crystal & theory & remark & result \\
\hline
HfH$_2$F$_2$ + SiH$_4$ → HfH$_3$F + SiH$_3$F (gas-phase ligand exchange) & ωB97X-D3(BJ) & - & entropy of activation at 298 K with respect to the free reactants (singlet channel, 1 bar standard state) -145.6 J/(mol K); ΔZPVE from the separated reactants to the singlet TS 9.8 kJ mol⁻¹ \\
gas-phase reaction Mo(CH2CHCH2)Cp(CO)2 + SiH$_2$Cl$_2$ → MoHCp(CO)2 + SiHCl$_2$CH$_2$CHCH$_2$ & ωB97X-D3(BJ) & - & entropy of activation at 298 K with respect to the free reactants (singlet channel, 1 bar standard state) -187.7 J/(mol K); ΔZPVE from the separated reactants to the singlet TS 2.2 kJ mol⁻¹ \\
gas-phase formation of MoBrF$_5$ and HF from MoF$_6$ and HBr by protonolysis & ωB97X-D3(BJ) & - & entropy of activation at 298 K with respect to the free reactants (singlet channel, 1 bar standard state) -135.1 J/(mol K); ΔZPVE from the separated reactants to the singlet TS 2.3 kJ mol⁻¹ \\
the gas-phase protolysis Rh(CH2CHCH2)(CO)2 + HBr → RhBr(CO)2 + CH3CHCH2 & ωB97X-D3(BJ) & - & entropy of activation at 298 K with respect to the free reactants (singlet channel, 1 bar standard state) -146.6 J/(mol K); ΔZPVE from the separated reactants to the singlet TS 2.3 kJ mol⁻¹ \\
addition reaction WO$_2$Cl$_2$ + H$_2$S → WO(OH)(SH)Cl$_2$ in the gas phase & ωB97X-D3(BJ) & - & entropy of activation at 298 K with respect to the free reactants (singlet channel, 1 bar standard state) -152.6 J/(mol K); ΔZPVE from the separated reactants to the singlet TS -0.2 kJ mol⁻¹ \\
gas-phase formation of Rh(CH$_3$O)F$_5$ and HF from RhF$_6$ and CH$_3$OH by protonolysis & ωB97X-D3(BJ) & spin-contaminated & S(TS) − S(separated reactants) at 298 K and 1 bar on the doublet spin surface -109.9 J/(mol K); zero-point energy of the doublet transition state relative to the separated reactants -11.0 kJ mol⁻¹ \\
gas-phase formation of TaBr$_2$Cl$_3$ and HBr from TaBr$_3$Cl$_2$ and HCl by protonolysis & ωB97X-D3(BJ) & - & entropy of activation at 298 K with respect to the free reactants (singlet channel, 1 bar standard state) -142.8 J/(mol K); ΔZPVE from the separated reactants to the singlet TS -3.3 kJ mol⁻¹ \\
SiCl$_3$CH$_2$CH$_3$ + Zn(C$_2$H$_5$)$_2$ → SiCl$_2$(CH$_2$CH$_3$)$_2$ + Zn(C$_2$H$_5$)Cl (gas-phase ligand exchange) & ωB97X-D3(BJ) & - & entropy of activation at 298 K with respect to the free reactants (singlet channel, 1 bar standard state) -204.9 J/(mol K); ΔZPVE from the separated reactants to the singlet TS 5.1 kJ mol⁻¹ \\